DFT results

Crystal	Space group	System	Functional	Surface energy [J/m²]
SrIn2S4	Fddd	(011) surface	r²SCAN	0.38